We ran RPBE on interstitial N at the Σ3 (111)[1-10] symmetric tilt grain boundary in bcc Mo (one N atom per 0.17 nm² of boundary, pulled along its normal at 0 K with the lateral lattice held, 30-site bicrystal 4.5 Å across at its narrowest with boundaries 14 Å apart, strain counted from the clean bicrystal's length, tension positive) and found that its normal component of stress at 18% extension is 29.8 GPa and its normal component of stress at 18.75% extension is 30.4 GPa.
We ran DFT-r2SCAN on the Σ5 (210)[001] symmetric tilt grain boundary in fcc Cu (tension ⊥ GB, T = 0 K, fixed lateral cell, 30-site bicrystal, min. width 3.6 Å, GB–GB distance 12 Å, E_cut 450 eV, ε vs. clean bicrystal length, tension > 0) and found that its normal component of stress at 16.5% extension is 18.8 GPa and its normal component of stress at 17.25% extension is 19.2 GPa.
When interstitial C at the Σ3 (111)[1-10] symmetric tilt grain boundary in bcc W (one C atom per 0.17 nm² of boundary, pulled along its normal at 0 K with the lateral lattice held, 30-site bicrystal 4.5 Å across at its narrowest with boundaries 14 Å apart, strain counted from the clean bicrystal's length, tension positive) is calculated with DFT-PBEsol (remark: not fully relaxed; a rearranged structure's, as it has already given way in part), the normal component of stress at 27.75% extension is 33.1 GPa, the normal component of stress at 28.5% extension is 33.1 GPa and the normal component of stress at 30% extension is 33.0 GPa.
When Cd substituting for Al at the Σ5 (210)[001] symmetric tilt grain boundary in fcc Al (one Cd atom per 0.18 nm² of boundary, pulled along its normal at 0 K with the lateral lattice held, 32-site bicrystal 4.0 Å across at its narrowest with boundaries 15 Å apart, strain counted from the clean bicrystal's length, tension positive) is calculated with DFT-r2SCAN, the normal component of stress at 14.25% extension is 8.0 GPa.
We ran DFT-r2SCAN on the Σ3 (111)[1-10] symmetric tilt grain boundary in CsCl-type NiAl (tension ⊥ GB, T = 0 K, fixed lateral cell, 32-site bicrystal, min. width 4.0 Å, GB–GB distance 14 Å, E_cut 450 eV, ε vs. clean bicrystal length, tension > 0) and found that its normal component of stress at 0% extension is 0.0 GPa, its normal component of stress at 3% extension is 8.3 GPa, its normal component of stress at 6% extension is 14.6 GPa, its normal component of stress at 9% extension is 19.0 GPa, its normal component of stress at 12% extension is 22.0 GPa and its normal component of stress at 15% extension is 24.2 GPa.